| Crystal | Space group | System | Method | Remark | Result |
|---|---|---|---|---|---|
| NbSi2 | P6222 | free-standing 1.1 nm thick (0001) film, 5 atomic layers, 300 K, current along [10-10] | RPBE on rescaled r2SCAN geometries | not checked against measurements | G_ball/W (ΔEF = -0.2 eV) 7.29 G₀/nm; G_ball/W (ΔEF = -0.1 eV) 7.71 G₀/nm; G_ball/W (ΔEF = +0.1 eV) 7.26 G₀/nm; G_ball/W (ΔEF = +0.2 eV) 6.64 G₀/nm |
| the gas-phase insertion MoCl5 + GeH2 → Mo(GeH2Cl)Cl4 | - | - | collision theory for hard spheres 5 Å across | not checked against measurements; no saddle was found, and the real rate may be far lower; may be far slower at low pressure | upper bound on log10(k∞/cm³ molecule⁻¹ s⁻¹) at 100 °C -9.5; upper bound on log10(k∞/cm³ molecule⁻¹ s⁻¹) at 200 °C -9.5; upper bound on log10(k∞/cm³ molecule⁻¹ s⁻¹) at 300 °C -9.4; upper bound on log10(k∞/cm³ molecule⁻¹ s⁻¹) at 400 °C -9.4 |
| HfO₂(001) (monoclinic, clean surface) | - | Hf atom (bonded to 3 N and 5 C, and to 2 O of the surface) of intact adsorbed HfCp(NMe2)3, surface coverage 0.95 nm⁻² | r2SCAN ΔSCF on r2SCAN+rVV10 geometries | its lab check passed, but had no case like this; the surface is metastable, as it has a lower form; partly dissociated, with a bond stretched by over 18%; its calibration, in a metal, may not carry over; a bond of the surface opens; less sure for a transition metal in a compound | Hf 4f7/2 BE (vs. E_vac of the adsorbate-free surface, one-point calibration to experiment) 21.36 eV |
| reactant adduct in the vapor-phase protolysis step Ta(NH₂)₃Br₂ + NH₃ → Ta(NH₂)₄Br + HBr | - | in the singlet electronic state | r2SCAN-D4//ωB97X-D3(BJ) | not checked against measurements | enthalpy change from the free reactants at 298 K -83.3 kJ mol⁻¹ |
| amorphous ternary oxide containing gallium and zinc in a mole ratio of 1 to 1 | - | Ga atom (with a share of the trapped electrons; neighbours O at 1.89, 1.89 and 1.95 Å; nearest metal Ga at 2.64 Å; 1.67 Å from the defect) at an O vacancy (charge 0; the missing O was bonded to 3 Ga; nearest metals Ga at 1.6 Å, Ga at 1.7 Å, Ga at 2.4 Å, Zn at 3.0 Å and Zn at 3.4 Å) | r²SCAN | a learned potential made the glass | excess s-electron population in the atomic sphere over that of the same atom in the absence of the defect 0.08 |
| gas-phase formation of SiH₂ClOCH₂CH₃ and HCl from SiH₂Cl₂ and CH₃CH₂OH by protonolysis | - | - | transition-state theory with Eckart tunneling on CCSD(T)//ωB97X-D3(BJ) | the same calculation in ωB97M-V missed its lab check on rates; part of the path wasn't followed, so the barrier may be higher | log10 of the high-pressure-limit rate constant (cm³ molecule⁻¹ s⁻¹) at 100 °C -20.3; log10 of the high-pressure-limit rate constant (cm³ molecule⁻¹ s⁻¹) at 200 °C -19.1; log10 of the high-pressure-limit rate constant (cm³ molecule⁻¹ s⁻¹) at 300 °C -18.4; log10 of the high-pressure-limit rate constant (cm³ molecule⁻¹ s⁻¹) at 400 °C -17.8 |
| β-Si3N4(10-10) with 4.5 NH2 and 4.5 NH per nm² | - | etch step (*N)2SiF2 + HF(g) → (*N)SiF3 + *NH (HF breaking the Si-N back bond; once the site has reacted with 1 HF), 1.32 nm² cell | HSE06-D3(BJ)//r2SCAN+rVV10 | not checked against measurements; other bonds change too | relative energy of the product at the best site found (separated reactants as zero) -1.17 eV |
| amorphous ternary oxide containing gallium and zinc in a mole ratio of 1 to 2 | - | Ga atom (bonded to 4 O; 3.72 Å from the defect) at an O vacancy (charge 0; the missing O was bonded to 4 Zn; nearest metals Zn at 1.4 Å, Zn at 1.4 Å, Zn at 1.7 Å, Zn at 3.1 Å and Zn at 3.4 Å) | LAK on r2SCAN geometries | such values missed their lab check; a learned potential made the glass | nuclear quadrupole coupling constant C_Q of ⁷¹Ga 19.2 MHz |
| baddeleyite (zirconium oxide) | - | N–Sc complex (N_O–Sc_Zr), charge +1, spin 1/2, on the O site with 3 Zr at a mean 2.09 Å, about C1 symmetry, nucleus: O with 3 Zr at 2.06 to 2.13 Å, 2.75 Å from the atom with the most spin | PBEsol on HSE06 geometries | - | isotropic ¹⁷O HFCC -7.50 MHz; ¹⁷O dipolar hyperfine coupling T (A∥ = a_iso + 2T) -5.46 MHz; quadrupolar coupling constant χ of oxygen-17 -0.72 MHz; local spin population from Voronoi analysis 0.034 electrons |
| SiH₄ adsorbed on Ru(10-15) with an O precoverage of 8.9 nm⁻² | - | slab cell with a surface area of 1.35 nm² | r2SCAN+rVV10//rev-vdW-DF2 | the same calculation in rev-vdW-DF2 missed its lab check on clean surfaces; the layer rearranges into a higher form than its reference, and a lower one may exist; it may split as it lands; the search may have missed a lower arrangement of the layer | binding energy to the surface (negative if bound) -1.52 eV |
| rock-salt magnesia | - | Li–Li complex (Li_Mg–Li_Mg), charge -1, spin 1/2, about C2v symmetry, nucleus: Mg with 6 O at 2.07 to 2.13 Å, 2.13 Å from the atom with the most spin, mean of 2 alike | DD-PBE0 on HSE06 geometries | HSE06, which gave the structure, may spread the hole too far; the isotropic part lacks core polarization | isotropic part of the ²⁵Mg hyperfine tensor 2.07 MHz; axial component b of the ²⁵Mg hyperfine tensor (A∥ = A_iso + 2b) -0.26 MHz |
| gaseous WEtF5 | - | name: ethylpentafluorotungsten | G0W0@ωB97X-D3(BJ)//ωB97X-D3(BJ) | not checked against measurements | electron binding energy of occupied level 13, numbered downward from the highest with degenerate levels taken together 18.1 eV; electron binding energy of occupied level 14, numbered downward from the highest with degenerate levels taken together 18.6 eV; electron binding energy of occupied level 15, numbered downward from the highest with degenerate levels taken together 21.1 eV; electron binding energy of occupied level 16, numbered downward from the highest with degenerate levels taken together 24.9 eV; electron binding energy of occupied level 17, numbered downward from the highest with degenerate levels taken together 36.5 eV; electron binding energy of occupied level 18, numbered downward from the highest with degenerate levels taken together 37.4 eV |
| cubic gallium(III) arsenide | - | Nb-for-Ga substitution (Nb_Ga), q = +1, S = 1/2, n_def = 1 × 10²⁰ cm⁻³, no scattering by free electrons or holes | HSE06 (partly with r2SCAN force constants) + T-matrix and Boltzmann transport | the same calculation in r2SCAN missed its lab check on dopants that give free carriers; leaves out scattering by the defect's spin or reorientation; from a small supercell, whose images affect the defect strongly | lattice thermal conductivity at 300 K with defect scattering from the mass difference only 43.7 W/m-K |
| C₂H₆ on Al/Cu-terminated θ-CuAl₂(101) | - | - | rev-vdW-DF2 | - | C-H bond length of the adsorbed species 1.10 Å; C–C bond length in the adsorbate 1.53 Å |
| Zr- and O-deficient SrZrO₃ perovskite (1 V_Zr and 2 V_O in 8 formula units) | - | minimum-energy configuration among those sampled, fully optimized, P1 symmetry, a ≤ b ≤ c in pseudocubic notation | r2SCAN+rVV10 | this method missed its lab check; the perovskite cell is partly reconstructed | frequency of the soft mode polarized along a 233 cm-1; soft-mode frequency along the b axis 225 cm-1; soft-mode wavenumber along c 215 cm-1; a-axis soft-mode contribution normalized to the a-axis ionic dielectric constant 0.15; fraction of the b-axis ionic permittivity due to the soft mode 0.13; soft-mode fraction of the ionic dielectric constant along c 0.16 |
| anatase-phase TiO₂ doped with 3 Ti-site and 1 interstitial B per 16-formula-unit cell | - | lowest in energy of the arrangements tried, cell shape and volume relaxed, space group P1, parent anatase cell axes with a ≤ b | r2SCAN+rVV10 | not checked against measurements; includes local shifts around the defects | average Ti polar off-centering along a 0.016 Å; average b-axis polar displacement of titanium atoms 0.033 Å; average polar shift of Ti in the c direction 0.005 Å; ionic polarization calculated from formal charges 12.2 μC cm⁻² |